DFT results

| crystal | space group | method | elastic shear modulus [GPa] | elastic modulus [GPa] |
|---|---|---|---|---|
| Mg3(SO4)2(SeO4) | Cmcm | r²SCAN | 52 | 126 |
| Y₃AlC₃ | #62 | r²SCAN | 55 | 143 |
| KNaBa7Al12O24Te | R3m | r²SCAN | 39 | 99 |
| Cu₃Ni₂SbO₆ | #12 | r2SCAN+U | 52 | 140 |
| bismuth orthoborate | #173 | r²SCAN | 29 | 76 |
| Nb5Ge3B | P63/mcm | r²SCAN | 120 | 299 |
| NiPtP₄ | #33 | r²SCAN | 125 | 302 |
| Y₅InAs₄ | #63 | r²SCAN | 47 | 118 |
| CaY₂ZrS₆ | #12 | r2SCAN+rVV10 | 31 | 75 |
| tungsten trioxide | #14 | r2SCAN+U | 46 | 120 |
| A15 Mo₃Ga | - | r²SCAN | 127 | 326 |
| Cs₂Rb | #136 | r²SCAN | 1 | 2 |
| MnCoAl₂ | #166 | r²SCAN | 95 | 231 |
| MgPtTe | #216 | r²SCAN | 29 | 80 |
| TaMoB₂ | #38 | r²SCAN | 210 | 514 |
| niobium oxide dichloride | #5 | r2SCAN+D4 | 22 | 53 |
| MgHfBr₆ | #163 | r2SCAN+rVV10 | 10 | 25 |
| Mg₆SbPN₂ | #225 | r²SCAN | 76 | 179 |
| vanadium monosulfide | #132 | r2SCAN+rVV10 | 54 | 135 |
| NaTa(BO₃)₂ | #148 | r²SCAN | 44 | 108 |
| Sn₄Os₃O₁₄ | #58 | r²SCAN | 104 | 271 |
| TiSeS | #11 | r2SCAN+rVV10 | 26 | 62 |
| ordered Hg₀.₃₇₅Cd₀.₆₂₅P₂ | #1 | r2SCAN+rVV10 | 28 | 74 |
| Rb₂Li₂HfTe₄ | #21 | r2SCAN+rVV10 | 9 | 23 |